First-principles data

1. elementary step SiF2I2* → SiF2I* + I* on the Ni-terminated (100) surface of δ-Ni2Si (axes b < a < c): r²SCAN+rVV10//rev-vdW-DF2 (remark: the same calculation in rev-vdW-DF2 missed its lab check) activation barrier from the adsorbed reactant 0.26 eV, energy of the transition state relative to the gas-phase reactant -1.38 eV
2. dissociation of adsorbed Si2H6 into adsorbed SiH3SiH2 and H on Si-precovered Mo(110) (10.7 Si atoms per nm²), slab area 1.12 × 10⁻¹⁴ cm² per cell: rev-vdW-DF2 (remark: this method missed its lab check on clean surfaces' barriers) activation barrier from the adsorbed reactant 0.17 eV, reverse activation barrier from the separately adsorbed products 1.29 eV, energy of the transition state relative to the gas-phase reactant -0.23 eV
3. *Al(N(CH3)2)2(Me-amd) → *Al(N(CH3)2)2 + *Me-amd over CoAl(110) (Al/Co-terminated), Me-amd: N,N'-dimethylacetamidinate: r²SCAN+rVV10//rev-vdW-DF2 (remark: the same calculation in rev-vdW-DF2 missed its lab check; the program warned about an electronic state; the slab's lower magnetic state isn't used) activation barrier from the adsorbed reactant 0.19 eV, energy of the transition state relative to the gas-phase reactant -2.28 eV
4. surface reaction CH3CHCHC(CH3)O_ads → CH3CCHC(CH3)O_ads + H_ads on RhAl(110), Al/Rh termination: rev-vdW-DF2 (remark: this method missed its lab check) activation barrier from the adsorbed reactant 0.83 eV, energy of the transition state relative to the gas-phase reactant -0.91 eV
5. the reaction SiI2OC(CH3)(CHC(CH3)(O))* → acac* + SiI2* on Co/Si-terminated CoSi(100), acac: acetylacetonate: rev-vdW-DF2 (remark: this method missed its lab check; an adsorbate has partly split; the barrier may be too low, as DFT didn't follow the whole path) activation barrier from the adsorbed reactant 0.62 eV
6. CH3C(O)CHC(CH2)O(ads) → CH2C(O)CHC(CH2)O(ads) + H(ads) on the Ru(10-15) surface: RPBE//rev-vdW-DF2 activation barrier from the adsorbed reactant 0.47 eV
7. the reaction SiHOC(CH3)(CHC(CH3)(O))* → SiOC(CH3)(CHC(CH3)(O))* + H* on Si-terminated MnP-type RhSi(011) (axes b < a < c): r²SCAN+rVV10//rev-vdW-DF2 (remark: the same calculation in rev-vdW-DF2 missed its lab check) activation barrier from the adsorbed reactant 0.96 eV
8. the reaction CCH2CHCCCH2CHC* → CCHCH2CCCHCHC* + H* on Ir(111): optB88-vdW//rev-vdW-DF2 (remark: the same calculation in rev-vdW-DF2 missed its lab check) activation barrier from the adsorbed reactant 0.92 eV
9. *Ti(CH2)(CH3) → *Ti(CH3) + *CH2 on the Al-terminated (110) facet of Al3Ti: r²SCAN+rVV10//rev-vdW-DF2 (remark: the same calculation in rev-vdW-DF2 missed its lab check; may include the slab's own magnetism; the saddle has no imaginary mode on a rigid slab) activation barrier from the adsorbed reactant 1.18 eV
10. Si(CH3)2* dissociation into SiCH3* and CH3* on Ni(111): optB88-vdW//rev-vdW-DF2 (remark: the same calculation in rev-vdW-DF2 missed its lab check) activation barrier from the adsorbed reactant 0.54 eV
11. CH3C(CH3)NC(CH3)(O)O* dissociation into CH3C(CH3)N* and CH3C(O)O* on Cu(111): r²SCAN+rVV10//rev-vdW-DF2 (remark: the same calculation in rev-vdW-DF2 missed its lab check) activation barrier from the adsorbed reactant 0.26 eV
12. the reaction Ta(CH2)(CH3)2Cl2* → Ta(CH3)2Cl2* + CH2* on Si-terminated TaSi2(10-12): optB88-vdW//rev-vdW-DF2 (remark: the same calculation in rev-vdW-DF2 missed its lab check; the barrier may be far too high, as the path may not begin at the reactant's lowest pose) activation barrier from the adsorbed reactant 0.82 eV
13. the reaction CHOH* → HCO* + H* on Sc/Si-terminated ScSi(010) (axes c < a < b): rev-vdW-DF2 (remark: this method missed its lab check; the program warned about an electronic state) activation barrier from the adsorbed reactant 0.58 eV
14. the reaction WH(Cp)* → W(Cp)* + H* on W(110): RPBE//rev-vdW-DF2 activation barrier from the adsorbed reactant 0.42 eV
15. C2H4* → CH2CH* + H* on C49 TiSi2(021) (Si-terminated, a < c < b setting): RPBE//rev-vdW-DF2 activation barrier from the adsorbed reactant 1.05 eV, energy of the transition state relative to the gas-phase reactant 0.53 eV
16. elementary step *Ti(NH3)Cl → *Ti(HCl)(NH2) on the N/Ti-terminated (100) surface of TiN: r²SCAN+rVV10//rev-vdW-DF2 (remark: the same calculation in rev-vdW-DF2 missed its lab check) activation barrier from the adsorbed reactant 1.89 eV